With RPBE//rev-vdW-DF2, we obtain for CH<sub>3</sub>OH* → CH<sub>3</sub>* + OH* on the N-terminated ε-TaN(10-11) surface (remark: not checked against measurements) a reaction energy (each species adsorbed separately) of -2.01 eV.
Calculations on the reaction CuCl* → Cu* + Cl* on Al-terminated θ-CuAl2(001) precovered with 3.4 CH3CH(CH2)CH3 per nm² (1.46 nm² cell) with r²SCAN+rVV10//rev-vdW-DF2 (remark: this method puts whole depositions too far uphill; the surface itself rearranges) yield a reaction energy (each species adsorbed separately) of -0.62 eV.
Calculations on the reaction O-H* + MoO2Cl2 → O-MoOCl2(OH)* on amorphous HfO2 with 6.7 OH per nm² (1.19 nm² cell) with r²SCAN+rVV10 (remark: not checked against measurements; one patch of a glass that a learned potential made) yield a reaction energy (from the separated reactants to the adsorbed products) of -1.62 eV.
Calculations on the reaction Mo((CH3)3CN)2(N(CH3)2)* → Mo((CH3)3CN)2* + N(CH3)2* on Si-terminated hexagonal MoSi2(10-11) with RPBE//rev-vdW-DF2 (remark: this method puts whole depositions too far uphill) yield a reaction energy (each species adsorbed separately) of -0.16 eV.
Calculations on the reaction Rh(cyclo[CH2CHCHCHCHCH])(EtCp)* → Rh(EtCp)* + cyclo[CH2CHCHCHCHCH]* on Rh(111) with RPBE//rev-vdW-DF2 (remark: this method puts whole depositions too far uphill) yield a reaction energy (each species adsorbed separately) of -1.20 eV.
Calculations on the reaction Ta-N + H2O → Ta-OH + H-N of one molecule with one Ta-N bond in amorphous Ta3N5 (at one 2.17 Å bond picked as typical, with the attacked Ta bonded to 7 N, and the leaving N to 3 Ta at angles of 98° and 100° to the bond) with rev-vdW-DF2 on r²SCAN+rVV10 geometries (remark: the same calculation in r2SCAN+rVV10 missed its lab check on reaction energies; a learned potential made the glass; other bonds change too; the search is unsure in glasses with a metal; the molecule falls apart with no barrier; the attacked bond doesn't fully break) yield a reaction energy (from the free gas and the empty glass, negative if favourable) of -1.02 eV.
Calculations on the reaction HfCp(NMe2)3 → Hf(C5H5)(NMe2)2* + NMe2* (HfCp(NMe2)3 = (cyclopentadienyl)tris(dimethylamido)hafnium) at a full inhibitor layer of thiophene (bound by thiophene → C4H4S*; 2.5 per nm²), less one molecule per cell, on bare Ru(0001) slab (1.57 nm² cell) with r²SCAN+rVV10 (remark: not checked against measurements) yield a reaction energy (from the separated reactants to the adsorbed products) of -0.32 eV.
With r²SCAN+rVV10, we obtain for the reaction O-[C4H12NSi]* + AlMe3 → O-AlMe2* + [C4H12NSi]Me (AlMe3 = trimethylaluminium) at a full inhibitor layer of bis(dimethylamino)dimethylsilane (bound by SiMe2(NMe2)2 + H* → SiC4H12N* + C2H7N; 1.8 per nm²) on a-Al<sub>2</sub>O<sub>3</sub> with a surface OH coverage of 7.2 per nm² (1.11 nm² cell) (remark: not checked against measurements; one patch of a glass that a learned potential made; the slab has a lower form) a reaction energy (from the separated reactants to the adsorbed products) of -0.65 eV and a reaction energy (from the separated reactants to the separated products) of -0.06 eV.
Calculations on the decomposition of chemisorbed or physisorbed CH<sub>3</sub>C(CH<sub>3</sub>)NH to surface-bound CH<sub>3</sub>C(CH<sub>3</sub>)N and H on N/Ti-terminated TiN(100) with optB88-vdW//rev-vdW-DF2 (remark: not checked against measurements) yield a reaction energy (each species adsorbed separately) of 0.59 eV.
With optB88-vdW//rev-vdW-DF2, we obtain for the surface step COH* ⟶ OH* + C* on the silicon-terminated (112) facet of tetragonal WSi<sub>2</sub> (remark: not checked against measurements; the surface itself rearranges) a reaction energy (each species adsorbed separately) of -1.20 eV.
With r²SCAN+rVV10//rev-vdW-DF2, we obtain for SiH<sub>2</sub>N(CH<sub>3</sub>)<sub>2</sub>* dissociation to SiHN(CH<sub>3</sub>)<sub>2</sub>* + H* over the Ru/Si-terminated CsCl-type RuSi(110) slab (remark: not checked against measurements) a reaction energy (each species adsorbed separately) of 0.23 eV.
Calculations on the ligand transfer F* + AlCl(CH3)2 → Cl* + AlF(CH3)2, which hands Cl to a top Ga atom (originally bonded to 3 F and 2 O; already with 1 Cl in place of as many F) on fluorinated β-Ga2O3(010), with 11.6 F per nm² (1.37 nm² cell) with r²SCAN+rVV10 (remark: not checked against measurements; other bonds change too; the ligand ends on another atom; the surface is metastable, as it has a lower form) yield a reaction energy (from the separated reactants to the separated products) of -0.54 eV and a desorption energy of the gaseous product of 1.46 eV.
Calculations on the reaction SiCl2CH3* → SiClCH3* + Cl* on Si-terminated CoSi2(111) with rev-vdW-DF2 (remark: not checked against measurements) yield a reaction energy (each species adsorbed separately) of 0.02 eV.
With optB88-vdW//rev-vdW-DF2, we obtain for the reaction Ni(iPr-amd)* + H* → Ni* + HiPr-amd* on Ni-terminated δ-Ni2Si(100) (axes b < a < c) (HiPr-amd: N,N'-diisopropylacetamidine, iPr-amd: N,N'-diisopropylacetamidinate) (remark: this method puts whole depositions too far uphill) a reaction energy (each species adsorbed separately) of -0.04 eV.
With rev-vdW-DF2//r²SCAN+rVV10, we obtain for the etch step (*Si)2(*SiCl)GeCl → the surface without it + GeCl2(g) (GeCl2 leaving, with its neighbour's Cl; Ge in place of the reacting Si atom) on Si(100)-(2×1), with one Cl on each dimer atom (1.18 nm² cell) (remark: not checked against measurements) a reaction energy (to the separated products, at the best site found) of 4.28 eV.
Calculations on the reaction C2H3O2* → CH3* + CO2 at a full inhibitor layer of acetic acid (bound by AcOH → C2H3O2* + ½ H2; 6.7 per nm²) on bare Cu(111) (1.48 nm² cell) with RPBE//r²SCAN+rVV10 (remark: r2SCAN+rVV10 missed its lab check on layers' densities and losses; the gaseous product is hardly bound there) yield a reaction energy (to the adsorbed products) of 2.10 eV.